Task: estimate the GGA-PBE result for ScSi3 (Pm-3m).
Answer: average volume per atom 16 Å3/atom

Task: estimate the GGA-PBE result for InGa2N3 (P6_3mc) (biaxial ε∥ = -0.5%, (0001) plane).
Answer: average volume per atom 13 Å3/atom